Calculations on monoclinic GaIn4AsN4 (Cm, No. 8) with r2SCAN yield a calculated VBM–CBM gap of 0.00 eV.
With r²SCAN+D3(BJ), we obtain for monoclinic BiSbSTe2 (Cm, No. 8) (uniaxially strained by +1% along [010]) a unit-cell edge length a of 20.22 Å, a lattice constant b of 4.242 Å, a lattice parameter c of 7.281 Å, a theoretical density of 6.628 g/cm^3, an avg. NN distance r_NN of 2.895 Å and a shortest Te–neighbor distance in the first coordination shell of 2.919 Å.
With HSE06, we obtain for monoclinic Zr4V3CrGe4 (C2/m, No. 12) (at p = 15 GPa) a calculated VBM–CBM gap of 0.00 eV.
With LDA, we obtain for orthorhombic KNaO (Cmce, No. 64) an E_form of -1.28 eV/atom.
With PBEsol, we obtain for rhombohedral Rh4As4SeS3 (R3, No. 146) an E_form of -0.68 eV/atom.
With PBEsol, we obtain for monoclinic Cu4ZnAl (C2/m, No. 12) (+1.5% biaxial strain parallel to (100), zero out-of-plane strain) an electronic DOS in a window of about ±0.2 eV centered on the Fermi energy of 0.276 states/eV per atom, a strain energy of 5.248 meV atom⁻¹ and an average in-plane stress (tensile positive) of 4.468 GPa.
Calculations on SrTiPt2Sn (I-4m2) with PBEsol yield a K_0 of 114 GPa.
With r2SCAN, we obtain for tetragonal Ag2CoAl3 (P4/mmm, No. 123) a lowest zone-center optical phonon frequency (negative if imaginary) of 68.56 1/cm.
With LDA, we obtain for hexagonal MgYAl (P63/mmc, No. 194) an E_form of -0.30 eV/atom.
With PET-MAD-S 1.6 (machine-learned potential), we obtain for tetragonal Al6PAs5 (P-4m2, No. 115) a c44 of 53.61 GPa, a Hill-averaged Poisson ratio of 0.253, a hardness (Vickers, empirical estimate) of 6.206 GPa, a longitudinal wave velocity of the polycrystalline aggregate of 5.973 km s⁻¹, a transverse sound velocity v_t of the polycrystalline aggregate of 3.432 km s⁻¹ and a θ_D from elastic constants of 402.0 K.
Calculations on La2CoSn (R3m) with r²SCAN+rVV10 yield an avg. Fermi velocity v_F of 2.460 10⁵ m/s.
With TM, we obtain for tetragonal RbLiMgS2 (I-4m2, No. 119) (remark: doubtful) an electron effective mass of 0.47 m0.